Simulation summary

When TiPt2S3Se3 (P3m1) ((0001) plane strained biaxially by +1.6%, remaining dimensions unchanged) is calculated with rev-vdW-DF2, the calculated band gap is 0.0 eV.
When Sc4RhCo2Hg (R-3m) (-1.2% equibiaxial strain in (0001)) is calculated with GGA-PBEsol, the calculated band gap is 0.0 eV.
When Sr2CaBr6 (C2/m) (uniaxial [001] strain of +1.5%) is calculated with GLLB-SC, the calculated band gap is 7.8 eV.
We ran HSE on Sc5RhAu4 (P4/mmm) and found that its calculated band gap is 0.0 eV.
When Mg2GeS4 (Fd-3m) is calculated with HSEsol, the calculated band gap is 1.3 eV.
We ran GW (G0W0 from HSE06) on C10H10Br4N2Pt (C2/m) and found that its calculated band gap is 3.0 eV.
When Ti5Al2C3 MAX phase (-1% equibiaxial strain in (11-20)) is calculated with HSE12, the calculated band gap is 0.0 eV.
When ordered Ga0.2Al0.8N (I-4) (uniaxial [110] strain of +2%) is calculated with DD-r2SCANH, the calculated band gap is 5.3 eV.
When YOI (R-3m) is calculated with rev-vdW-DF2, the calculated band gap is 2.0 eV.
We ran r²SCAN on Ta7Pt6 (R-3m) (uniaxial [11-20] strain of -1%) and found that its calculated band gap is 0.0 eV.
When PbO2 (Pnma) is calculated with v2-sregTM, the calculated band gap is 0.0 eV. In experiments on PbO2 (β, P42/mnm), the optical gap is 1.7 eV.
When Ba3ZnP2O (P4/mmm) (pressure: 3 GPa) is calculated with GW (G0W0 from r2SCAN), the calculated band gap is 1.2 eV.
When Ru2Ir3Ag3 (Pmm2) is calculated with HSE12, the calculated band gap is 0.0 eV.
When Rb2SnBr2I2 (I4/mmm) is calculated with HSEsol, the calculated band gap is 1.5 eV.
When Sc2SbO2 (I4/mmm) is calculated with optB88-vdW, the calculated band gap is 0.0 eV.
We ran HISS+SOC on ordered PbSnSe1.5Te0.5 (Amm2) and found that its calculated band gap is 0.4 eV.